Computed values

[HSE03] Bi4Sb4S6Te3Se3 in Pm (remark: doubtful: it includes the strain energy of another functional's geometry): energy of mixing from Bi2Sb2S3Se3 and Bi2Sb2S3Te3 in the Cm structure = 9.194 meV/atom